DFT results

θ-Al₂O₃ (C2/m, no. 12), nearest-neighbor Hf(Al)–F(O) pair, most stable configuration of each charge state / hybrid DFT (HSE06) (remark: not checked against measurements) / ΔE_form at ε_vol = -1.5% (hydrostatic), q = -2, EF at VBM: 334 meV / ΔE_form at ε_vol = +1.5% (hydrostatic), q = -2, EF at VBM: -328 meV / change in defect formation energy at -2% biaxial strain in the (001) plane for charge state -2, with the Fermi level at the VBM: 633 meV / change in defect formation energy at +2% biaxial strain in the (001) plane for charge state -2, with the Fermi level at the VBM: -578 meV / ΔEf (q = -2, EF = E_VBM) at -1% strain under uniaxial stress along [100]: 129 meV / ΔEf (q = -2, EF = E_VBM) at +1% strain under uniaxial stress along [100]: -116 meV
monoclinic HfO2 (P21/c), Nb on Hf's site next to a vacancy of O, in its lowest form at each charge / hybrid DFT (HSE06) (remark: the supercell may bias an open shell's anisotropy; not checked against measurements) / formation energy change ΔE_form of the defect in charge state 0 for a -1.5% hydrostatic change in cell volume: -60 meV / formation energy change ΔE_form of the defect in charge state 0 for a +1.5% hydrostatic change in cell volume: 52 meV / formation energy at -2% (001) biaxial strain relative to the unstrained crystal, q = 0: -142 meV / formation energy at +2% (001) biaxial strain relative to the unstrained crystal, q = 0: 33 meV / strain-induced shift in formation energy for charge state q = 0, uniaxial stress along [100], ε = -1%: -13 meV / strain-induced shift in formation energy for charge state q = 0, uniaxial stress along [100], ε = +1%: 10 meV
wurtzite AlN, nearest-neighbor Sc(Al)–S(N) pair, most stable configuration of each charge state / hybrid DFT (HSE06) (remark: not checked against measurements) / formation energy change ΔE_form of the defect in charge state 0 for a -1.5% hydrostatic change in cell volume: 398 meV / formation energy change ΔE_form of the defect in charge state 0 for a +1.5% hydrostatic change in cell volume: -388 meV / formation energy at -2% (001) biaxial strain relative to the unstrained crystal, q = 0: 888 meV / formation energy at +2% (001) biaxial strain relative to the unstrained crystal, q = 0: -878 meV / formation energy at -1% strain under [100] uniaxial stress relative to the unstrained crystal, charge state 0, energetically most favourable orientation: 142 meV / formation energy at +1% strain under [100] uniaxial stress relative to the unstrained crystal, charge state 0, energetically most favourable orientation: -179 meV
HfSiO₄ (I4₁/amd, no. 141), nearest-neighbor Si(Hf)–La(Hf) pair, most stable configuration of each charge state / hybrid DFT (HSE06) (remark: not checked against measurements) / ΔE_form at ε_vol = -1.5% (hydrostatic), q = -1, EF at VBM: 175 meV / ΔE_form at ε_vol = +1.5% (hydrostatic), q = -1, EF at VBM: -207 meV / change in defect formation energy at +2% biaxial strain in the (001) plane for charge state -1, with the Fermi level at the VBM: -463 meV / formation energy at -1% strain under [100] uniaxial stress relative to the unstrained crystal, charge state -1, energetically most favourable orientation, Fermi level at the valence band maximum: -43 meV / formation energy at +1% strain under [100] uniaxial stress relative to the unstrained crystal, charge state -1, energetically most favourable orientation, Fermi level at the valence band maximum: -217 meV
baddeleyite (ZrO₂), nearest-neighbor Fᵢ–Ti(Zr) pair, most stable configuration of each charge state / hybrid DFT (HSE06) (remark: not checked against measurements) / ΔE_form at ε_vol = -1.5% (hydrostatic), q = -1, EF at VBM: -54 meV / ΔE_form at ε_vol = +1.5% (hydrostatic), q = -1, EF at VBM: 67 meV / change in defect formation energy at -2% biaxial strain in the (001) plane for charge state -1, with the Fermi level at the VBM: -103 meV / change in defect formation energy at +2% biaxial strain in the (001) plane for charge state -1, with the Fermi level at the VBM: 101 meV / ΔEf (q = -1, EF = E_VBM) at -1% strain under uniaxial stress along [100]: -43 meV / ΔEf (q = -1, EF = E_VBM) at +1% strain under uniaxial stress along [100]: 45 meV
rhombohedral LaAlO3 (R-3c), Si on Al's site next to a vacancy of La, in its lowest form at each charge / hybrid DFT (HSE06) (remark: rough, as the host's stress is far from linear; not checked against measurements) / ΔE_form at ε_vol = -1.5% (hydrostatic), q = -2, EF at VBM: -132 meV / ΔE_form at ε_vol = +1.5% (hydrostatic), q = -2, EF at VBM: 123 meV / change in defect formation energy at +2% biaxial strain in the (001) plane for charge state -2, with the Fermi level at the VBM: 189 meV / formation energy at -1% strain under [100] uniaxial stress relative to the unstrained crystal, charge state -2, energetically most favourable orientation, Fermi level at the valence band maximum: -202 meV / formation energy at +1% strain under [100] uniaxial stress relative to the unstrained crystal, charge state -2, energetically most favourable orientation, Fermi level at the valence band maximum: -22 meV
CuAu-I ordered InGaAs2 (P-4m2), Zr on Ga's site, an ordered alloy, in its lowest form at each charge / hybrid DFT (HSE06) (remark: not checked against measurements) / ΔE_form at ε_vol = -1.5% (hydrostatic), q = +1, EF at VBM: 85 meV / ΔE_form at ε_vol = +1.5% (hydrostatic), q = +1, EF at VBM: -82 meV / change in defect formation energy at -2% biaxial strain in the (001) plane for charge state +1, with the Fermi level at the VBM: 228 meV / change in defect formation energy at +2% biaxial strain in the (001) plane for charge state +1, with the Fermi level at the VBM: -189 meV / formation energy at -1% strain under uniaxial stress along [100] (tetragonal axes) relative to the unstrained crystal, charge state +1, Fermi level at the valence band maximum: 93 meV / formation energy at +1% strain under uniaxial stress along [100] (tetragonal axes) relative to the unstrained crystal, charge state +1, Fermi level at the valence band maximum: -22 meV
zinc-blende AlAs (F-43m), Ti on Al's site, in its lowest form at each charge / hybrid DFT (HSE06) (remark: not checked against measurements) / formation energy change ΔE_form of the defect in charge state 0 for a -1.5% hydrostatic change in cell volume: 42 meV / formation energy change ΔE_form of the defect in charge state 0 for a +1.5% hydrostatic change in cell volume: -41 meV / ΔEf at -2% biaxial strain in the (001) plane, lowest-energy defect orientation, q = 0: 8 meV / ΔEf at +2% biaxial strain in the (001) plane, lowest-energy defect orientation, q = 0: -94 meV / formation energy at -1% strain under [110] uniaxial stress relative to the unstrained crystal, charge state 0, energetically most favourable orientation: 3 meV / formation energy at +1% strain under [110] uniaxial stress relative to the unstrained crystal, charge state 0, energetically most favourable orientation: -21 meV
α-quartz SiO₂, nearest-neighbor Naᵢ–Mg(Si) pair, most stable configuration of each charge state / hybrid DFT (HSE06) (remark: not checked against measurements) / ΔE_form at ε_vol = -1.5% (hydrostatic), q = -1, EF at VBM: 107 meV / ΔE_form at ε_vol = +1.5% (hydrostatic), q = -1, EF at VBM: -104 meV / change in defect formation energy at +2% biaxial strain in the (001) plane for charge state -1, with the Fermi level at the VBM: -347 meV / formation energy at -1% strain under [100] uniaxial stress relative to the unstrained crystal, charge state -1, energetically most favourable orientation, Fermi level at the valence band maximum: 45 meV / formation energy at +1% strain under [100] uniaxial stress relative to the unstrained crystal, charge state -1, energetically most favourable orientation, Fermi level at the valence band maximum: -145 meV
Si2N2O (Cmc21), vacancy of O next to a vacancy of Si, in its lowest form at each charge / hybrid DFT (HSE06) (remark: the spin is unsure; the supercell may bias an open shell's anisotropy; not checked against measurements) / formation energy change ΔE_form of the defect in charge state 0 for a -1.5% hydrostatic change in cell volume: 25 meV / formation energy change ΔE_form of the defect in charge state 0 for a +1.5% hydrostatic change in cell volume: -55 meV / formation energy at -2% (001) biaxial strain relative to the unstrained crystal, q = 0: -116 meV / formation energy at +2% (001) biaxial strain relative to the unstrained crystal, q = 0: -220 meV / strain-induced shift in formation energy for charge state q = 0, uniaxial stress along [100], ε = -1%: -29 meV / strain-induced shift in formation energy for charge state q = 0, uniaxial stress along [100], ε = +1%: -1 meV
beta-Ga2O3 (C2/m), Ca on Ga's site next to Mg on Ga's site, in its lowest form at each charge / hybrid DFT (HSE06) (remark: the pair may not be bound; the supercell may bias an open shell's anisotropy; not checked against measurements) / ΔE_form at ε_vol = -1.5% (hydrostatic), q = -1, EF at VBM: 290 meV / ΔE_form at ε_vol = +1.5% (hydrostatic), q = -1, EF at VBM: -292 meV / change in defect formation energy at -2% biaxial strain in the (001) plane for charge state -1, with the Fermi level at the VBM: 568 meV / ΔEf (q = -1, EF = E_VBM) at -1% strain under uniaxial stress along [100]: 68 meV / ΔEf (q = -1, EF = E_VBM) at +1% strain under uniaxial stress along [100]: -71 meV
rutile SnO2 (P42/mnm), Cr on Sn's site, in its lowest form at each charge / hybrid DFT (HSE06) (remark: the spin is unsure; the supercell may bias an open shell's anisotropy; not checked against measurements) / ΔE_form at ε_vol = -1.5% (hydrostatic), q = +1, EF at VBM: -195 meV / ΔE_form at ε_vol = +1.5% (hydrostatic), q = +1, EF at VBM: 174 meV / change in defect formation energy at -2% biaxial strain in the (001) plane for charge state +1, with the Fermi level at the VBM: -326 meV / change in defect formation energy at +2% biaxial strain in the (001) plane for charge state +1, with the Fermi level at the VBM: 173 meV / ΔEf (q = +1, EF = E_VBM) at -1% strain under uniaxial stress along [100]: -30 meV / ΔEf (q = +1, EF = E_VBM) at +1% strain under uniaxial stress along [100]: 25 meV
zinc-blende GaP (F-43m), Ta on Ga's site, in its lowest form at each charge / hybrid DFT (HSE06) (remark: the spin is unsure; not checked against measurements) / ΔE_form at ε_vol = -1.5% (hydrostatic), q = -1, EF at VBM: 49 meV / ΔE_form at ε_vol = +1.5% (hydrostatic), q = -1, EF at VBM: -48 meV / formation energy relative to the unstrained crystal at -2% biaxial strain in the (001) plane, most stable orientation, defect charge -1, Fermi energy at the valence band edge: -84 meV / formation energy at -1% strain under [110] uniaxial stress relative to the unstrained crystal, charge state -1, energetically most favourable orientation, Fermi level at the valence band maximum: -59 meV / formation energy at +1% strain under [110] uniaxial stress relative to the unstrained crystal, charge state -1, energetically most favourable orientation, Fermi level at the valence band maximum: -70 meV
wurtzite GaN, nearest-neighbor Hᵢ–S(N) pair, most stable configuration of each charge state / hybrid DFT (HSE06) (remark: not checked against measurements) / formation energy change ΔE_form of the defect in charge state 0 for a -1.5% hydrostatic change in cell volume: 306 meV / formation energy change ΔE_form of the defect in charge state 0 for a +1.5% hydrostatic change in cell volume: -298 meV / formation energy at -2% (001) biaxial strain relative to the unstrained crystal, q = 0: 569 meV / formation energy at +2% (001) biaxial strain relative to the unstrained crystal, q = 0: -553 meV / formation energy at -1% strain under [100] uniaxial stress relative to the unstrained crystal, charge state 0, energetically most favourable orientation: 92 meV / formation energy at +1% strain under [100] uniaxial stress relative to the unstrained crystal, charge state 0, energetically most favourable orientation: -97 meV
ZB GaAs, nearest-neighbor Te(As)–C(As) pair, most stable configuration of each charge state / hybrid DFT (HSE06) / formation energy change ΔE_form of the defect in charge state 0 for a -1.5% hydrostatic change in cell volume: -108 meV / formation energy change ΔE_form of the defect in charge state 0 for a +1.5% hydrostatic change in cell volume: 103 meV / ΔEf at -2% biaxial strain in the (001) plane, lowest-energy defect orientation, q = 0: -179 meV / ΔEf at +2% biaxial strain in the (001) plane, lowest-energy defect orientation, q = 0: 137 meV / formation energy at -1% strain under [110] uniaxial stress relative to the unstrained crystal, charge state 0, energetically most favourable orientation: -44 meV / formation energy at +1% strain under [110] uniaxial stress relative to the unstrained crystal, charge state 0, energetically most favourable orientation: 27 meV
ZnTe (F4̄3m, no. 216), Cu(Zn), most stable configuration of each charge state / hybrid DFT (HSE06) (remark: not checked against measurements) / formation energy change ΔE_form of the defect in charge state 0 for a -1.5% hydrostatic change in cell volume: -31 meV / formation energy change ΔE_form of the defect in charge state 0 for a +1.5% hydrostatic change in cell volume: 29 meV / ΔEf at -2% biaxial strain in the (001) plane, lowest-energy defect orientation, q = 0: -92 meV / ΔEf at +2% biaxial strain in the (001) plane, lowest-energy defect orientation, q = 0: -48 meV / formation energy at -1% strain under [110] uniaxial stress relative to the unstrained crystal, charge state 0, energetically most favourable orientation: -44 meV / formation energy at +1% strain under [110] uniaxial stress relative to the unstrained crystal, charge state 0, energetically most favourable orientation: -12 meV
zinc-blende InP (F4̄3m, no. 216), nearest-neighbor P(In)–Cd(In) pair, most stable configuration of each charge state / hybrid DFT (HSE06) / formation energy change ΔE_form of the defect in charge state 0 for a -1.5% hydrostatic change in cell volume: -80 meV / formation energy change ΔE_form of the defect in charge state 0 for a +1.5% hydrostatic change in cell volume: 72 meV / ΔEf at -2% biaxial strain in the (001) plane, lowest-energy defect orientation, q = 0: -136 meV / ΔEf at +2% biaxial strain in the (001) plane, lowest-energy defect orientation, q = 0: 53 meV / formation energy at -1% strain under [110] uniaxial stress relative to the unstrained crystal, charge state 0, energetically most favourable orientation: -57 meV / formation energy at +1% strain under [110] uniaxial stress relative to the unstrained crystal, charge state 0, energetically most favourable orientation: -13 meV
zinc-blende ZnSe, nearest-neighbor V(Se)–N(Se) pair, most stable configuration of each charge state / hybrid DFT (HSE06) (remark: not checked against measurements) / ΔE_form at ε_vol = -1.5% (hydrostatic), q = -1, EF at VBM: -319 meV / ΔE_form at ε_vol = +1.5% (hydrostatic), q = -1, EF at VBM: 293 meV / formation energy relative to the unstrained crystal at -2% biaxial strain in the (001) plane, most stable orientation, defect charge -1, Fermi energy at the valence band edge: -465 meV / formation energy relative to the unstrained crystal at +2% biaxial strain in the (001) plane, most stable orientation, defect charge -1, Fermi energy at the valence band edge: 162 meV / formation energy at -1% strain under [110] uniaxial stress relative to the unstrained crystal, charge state -1, energetically most favourable orientation, Fermi level at the valence band maximum: -170 meV / formation energy at +1% strain under [110] uniaxial stress relative to the unstrained crystal, charge state -1, energetically most favourable orientation, Fermi level at the valence band maximum: 7 meV